Calculated properties

Q: What does r2SCAN+rVV10 give for the band of the antisymmetric C-H stretch of CH3 bonded to Si (2 modes per cell) at the reacting site after the step SiH3CH3(g) → SiH3* + CH3* (at the two atoms of one dimer (bare Si and bare Ge)) on otherwise H-covered Si(001)-2×1 (2.4 nm² cell) (remark: not checked against measurements; the product may have lower forms)?
A: The IR intensity per cell with the field normal to the surface is 0.1 km/mol.

Task: estimate the rev-vdW-DF2 result for the band of the C-C stretch of CH2 bonded to C and Si (mixed with the C-C stretch of CH3 bonded to C; rock of CH3 bonded to C; one mode per cell) at the reacting site after the step O-H* + Si(nPr)(OMe)3 → O-Si(nPr)(OMe)2* + MeOH on amorphous SiO2 surface model (OH coverage = 4.1 nm⁻²) (1.5 nm² supercell) (remark: not checked against measurements; one small patch, and a learned potential made the glass; the product may have lower forms).
Answer: IR intensity per cell with the field normal to the surface 4.5 km/mol

Task: estimate the DFT (PBEsol) result for the band of the Si-O stretch of O bonded to Hf and Si (one mode per cell) at the reacting site after the step O-H* + Hf(NMe2)4 → O-Hf(NMe2)3* + HNMe2 on (0001) face of beta-Si3N4 carrying 6.0 OH sites and 6.0 NH sites per nm² (1.5 nm² supercell) (remark: not checked against measurements; the product may have lower forms).
Answer: IR intensity per cell with the field normal to the surface 53 km/mol

Q: What does DFT (PBEsol) give for the band of the rock of CH3 bonded to Si (the 3rd highest in wavenumber of 3 such; one mode per cell) at the reacting site after the step O-H* + SiMe3(NMe2) → O-SiMe3* + HNMe2 on amorphous InGaZnO4 surface model (OH coverage = 6.9 nm⁻²) (1.2 nm² supercell) (remark: not checked against measurements; one small patch, and a learned potential made the glass; the product may have lower forms)?
A: The IR intensity per cell with the field normal to the surface is 0.1 km/mol.

Q: What does r2SCAN+rVV10 give for the band of the Hf-Cl stretch of Cl bonded to Hf (2 modes per cell) at the reacting site after the step O-H* + HfCl4 → O-HfCl3* + HCl on AlN(10-10) slab with a single H adsorbed on every top-layer N and a single OH on every top-layer Al (0.9 nm² supercell) (remark: not checked against measurements; the product may have lower forms; less sure, as it couples to atoms that were held)?
A: The IR intensity per cell with the field normal to the surface is 28 km/mol.

Q: What does r2SCAN+rVV10 give for the band of the rock of CH3 bonded to three Ru (the lower in wavenumber of 2 such; one mode per cell) at the reacting site after the step SiMe3* → SiMe2* + Me* (earlier: SiMe3(NMe2) dissociates at its bond to NMe2) on pristine Ru(0001) (1.0 nm² supercell) (remark: not checked against measurements; the product may have lower forms)?
A: The IR intensity per cell with the field normal to the surface is 0.0 km/mol.

Q: What does r2SCAN+rVV10 give for the band of the C-C stretch of CH3 bonded to C (mixed with the N-C stretch of CH3 bonded to N; N-C stretch of CH2 bonded to C and N; the 2nd highest in wavenumber of 3 such; one mode per cell) at the reacting site after the step O-H* + Hf(NEtMe)4 → O-Hf(NEtMe)3* + HNEtMe on Ge(100)-(2×1) surface made up of H–Ge–Ge–OH dimers with all OH groups on one side of the row (1.3 nm² supercell) (remark: not checked against measurements; the product may have lower forms)?
A: The IR intensity per cell with the field normal to the surface is 4.2 km/mol.

Q: What does DFT (PBEsol) give for the band of the Hf-O stretch of OH bonded to two Hf (one mode per cell) at the reacting site after the step O-MoF5* + H2O → O-MoF4(OH)* + HF (earlier: MoF6 binds at O-H and loses F as HF) on (-111) facet of monoclinic HfO2 hydroxylated to 2.3 terminal and 2.3 bridging OH sites per nm² (1.3 nm² supercell) (remark: not checked against measurements; other bonds also changed, which the equation doesn't show; the product may have lower forms; less sure, as it couples to atoms that were held; rough, from few k-points)?
A: The IR intensity per cell summed over both in-plane directions is 11 km/mol.

Q: What does rev-vdW-DF2 give for the band of the twist of NH2 bonded to two Ir (the lower in wavenumber of 2 such; one mode per cell) at the reacting site after the step N2H4 → NH2* + NH2* (N2H4 dissociates at its N-N bond) on pristine Ir(111) (1.0 nm² supercell) (remark: not checked against measurements; the product may have lower forms)?
A: The IR intensity per cell with the field normal to the surface is 0.0 km/mol.

Q: What does r2SCAN+rVV10 give for the band of the rock of CH3 bonded to N (mixed with the antisymmetric N-C stretch of CH3 bonded to N; the 2nd highest in wavenumber of 3 such; 4 modes per cell) at the reacting site after the step Si-H* + Hf(NMe2)4 → Si-Hf(NMe2)3* + HNMe2 on 4H-SiC(0001) with 1 ML of H atop the surface Si atoms (1.0 nm² supercell) (remark: not checked against measurements; the product may have lower forms)?
A: The IR intensity per cell with the field normal to the surface is 8.8 km/mol.

Q: What does r2SCAN+rVV10 give for the band of the bend of OH bonded to Hf and two La (the 2nd highest in wavenumber of 4 such; one mode per cell) at the reacting site after the step O-HfCl3* + H2O → O-HfCl2(OH)* + HCl (earlier: HfCl4 binds at O-H and loses Cl as HCl) on hydroxylated h-La2O3(0001) (10.0 OH nm⁻²) (1.2 nm² supercell) (remark: not checked against measurements; one of several forms of this termination; the product may have lower forms)?
A: The IR intensity per cell with the field normal to the surface is 4.8 km/mol.